{"compound": "MgZnSn2O6", "space_group": "R3, rhombohedral", "method": "DFT-r2SCAN", "E_form [eV/atom]": -2.0}
{"compound": "HgGa4As4Se", "space_group": "R3m, rhombohedral", "system": "(0001)-oriented surface", "method": "r²SCAN+rVV10", "surface energy γ [J m⁻²]": 0.7}
{"compound": "BaSc2(SeO3)4", "space_group": "P-1, triclinic", "method": "DFT-r2SCAN", "net spin moment [μB/atom]": 0.0}
{"compound": "Sr7HoAl16Si16O64", "space_group": "P-3, trigonal", "method": "DFT-r2SCAN", "remark": "4f moments left out", "net spin moment [μB/atom]": 0.0}
{"compound": "NaRu2O4", "space_group": "Pnma, orthorhombic", "method": "DFT-r2SCAN", "bulk modulus [GPa]": 174}
{"compound": "Ti48PS24", "space_group": "P2/m", "system": "no spin", "method": "DFT-r2SCAN", "density [g/cc]": 4.79, "cohesive energy [eV/atom]": 5.28, "DOS(EF) [per eV per atom]": 0.599}
{"compound": "Bi3Nb12SbO36", "space_group": "Cm, monoclinic", "method": "r²SCANh", "net spin moment [μB/atom]": 0.0}
{"compound": "SrCaYRuO6", "space_group": "Pc, monoclinic", "method": "DFT-r2SCAN", "bulk modulus [GPa]": 150}
{"compound": "SnH3CPO3", "space_group": "P21/c, monoclinic", "method": "the RPA on parting layers (on PBEsol's orbitals, with r²SCAN+rVV10's spacing and relaxation)", "RPA exfoliation energy [meV/Å^2]": 8.4}
{"compound": "pseudobrookite CoTi2O5", "method": "r²SCAN+rVV10", "net spin moment [μB/atom]": 0.0}
{"compound": "Hf3ZrC2", "space_group": "R-3m, rhombohedral", "system": "dilute O solute", "method": "DFT-r2SCAN", "ΔH_sol(O on C site) [eV]": -5.21, "C-site substitutional solution enthalpy of O at solute saturation [eV]": 0.87, "O_C defect relaxation volume ΔV_rel [Å^3]": -3.1}
{"compound": "Y2AsTe", "space_group": "R-3m, rhombohedral", "method": "r²SCAN+rVV10", "density [g/cc]": 5.92, "energy relative to competing phases [meV per atom]": 13, "cohesive energy [eV/atom]": 5.34, "DOS(EF) [per eV per atom]": 0.38}
{"compound": "CeIr2B", "space_group": "P6222", "system": "(20-21) surface", "method": "DFT-r2SCAN", "surface energy γ [J m⁻²]": 1.6}
{"compound": "AgCd2AlSe4", "space_group": "I-42m, tetragonal", "method": "G0W0 from r²SCAN (with r²SCAN's spin-orbit coupling added)", "theoretical minimum direct band gap (G0W0+SOC) [eV]": 2.01, "theoretical direct QP gap minus fundamental QP gap (G_0W_0, SOC included) [eV]": 0.00}
{"compound": "LaNi2Si", "space_group": "R-3m", "method": "DFT-r2SCAN", "net spin moment [μB/atom]": 0.0}
{"compound": "Rb3GeTe3", "space_group": "C2/c, monoclinic", "method": "DFT-r2SCAN", "clamped-ion permittivity ε∞ computed with the r2SCAN functional": 5.02}
{"compound": "SrAl2O4", "space_group": "P21, monoclinic", "system": "(011)-oriented surface", "method": "r²SCAN+rVV10", "surface energy γ [J m⁻²]": 1.6}
{"compound": "TaNb2Au", "space_group": "Cmmm", "system": "(010) surface", "method": "RPBE", "ΔE_ads(CO) at the RPBE level [eV]": -2.14}
{"compound": "FeCo3Al2", "space_group": "P4/mmm, tetragonal", "method": "DFT-r2SCAN", "E_form [eV/atom]": -0.4}
{"compound": "YScN2", "space_group": "R-3m, rhombohedral", "system": "start: r²SCAN", "method": "G0W0 from r²SCAN", "smallest direct energy gap from single-shot GW with r²SCAN orbitals and eigenvalues [eV]": 1.74, "difference between the direct and fundamental band gaps (G0W0 from r2SCAN) [eV]": 0.71}
{"compound": "mariinskite (BeCr2O4)", "method": "r²SCAN+rVV10", "theoretical Eg [eV]": 2.6}
{"compound": "MgNiSi2O6", "space_group": "C2/c, monoclinic", "method": "r²SCAN+U", "highest magnetic moment on any atom [Bohr magnetons]": 1.72, "μ0M [T]": 0.00, "lowest energy among non-FM spin configurations, referenced to FM [meV per magnetic atom]": -2}
{"compound": "CuNi2O4", "space_group": "Fd-3m, cubic", "system": "(310)-oriented surface", "method": "DFT-r2SCAN", "WF [eV]": 5.7}
{"compound": "Co8Rh15VS32", "space_group": "R-3m", "method": "DFT-r2SCAN", "modulus of rigidity [GPa]": 47, "Young's modulus [GPa]": 123}